DFT results

crystal	case	functional	remark	mean optical permittivity
Ga/V co-doped tetragonal HfO2 (P42/nmc) with 9.38% Ga and 9.38% V on the cation sites	unstressed, disorder represented by a single Hf26Ga3V3O64 quasirandom cell	DFT (LDA)	not checked against measurements; the tetragonal cell is distorted, and is tetragonal only on average	5.39
(La, P) co-doped monoclinic Hf0.5Zr0.5O2 (P21/c) with 9.38% La and 9.38% P on the cation sites	unstressed, disorder represented by a single Hf13Zr13La3P3O64 quasirandom cell	DFT-PBEsol	not checked against measurements	4.85
monoclinic (P21/c) HfO2 with Y on 6.25% of the cation sites and P on 6.25% of the cation sites	stress-free, one quasi-random Hf28Y2P2O64 cell	hybrid DFT (HSE06)	not checked against measurements	4.10
polar orthorhombic (Pca21) Hf0.5Zr0.5O2 with Y on 6.25% of the cation sites and H on 3.12% of the anion sites	unstressed, disorder represented by a single Hf15Zr15Y2O62H2 quasirandom cell	DFT-PBEsol	not checked against measurements	5.29